First-principles data

Task: estimate the optB88-vdW result for NbTiWSi₆ (space group P2).
Answer: formation energy -0.31 eV/atom